SnHf2N MAX phase
functional: hybrid DFT (HSE06)
computed bandgap energy: 0.00 eV